First-principles data

| Crystal | System | Theory | Remark | Result |
|---|---|---|---|---|
| non-crystalline In-Ga oxide of metal composition In:Ga = 1:2 | O atom (bonded to 1 In and 2 Ga; 2.94 Å from the defect) at an O vacancy with two H 3.5 and 4.1 Å away (charge 0; as two H on metals; the missing O was bonded to 1 In and 2 Ga; the metals nearest to the vacant site are Ga at 2.0 Å, In at 2.0 Å, Ga at 2.3 Å, In at 3.0 Å and In at 3.5 Å) | r2SCAN | such values missed their lab check; a learned potential made the glass | quadrupole coupling C_Q of ¹⁷O 5.67 MHz; field-gradient asymmetry η 0.29 |
| amorphous In-Zn oxide (In:Zn = 2:1) | O atom (bonded to 2 In and 2 Zn; 3.60 Å from the defect) at an O vacancy holding one H (charge +1; as H on metal; the missing O was bonded to 3 In and 1 Zn; nearest metals In at 2.3 Å, In at 2.4 Å, In at 2.4 Å, Zn at 2.7 Å and In at 2.9 Å) | HSE06 on r2SCAN geometries | such values missed their lab check; a learned potential made the glass; the structure isn't a minimum in HSE06; includes a lasting rearrangement of the glass; the sign means little, as η is near 1 | quadrupole coupling C_Q of ¹⁷O -3.25 MHz |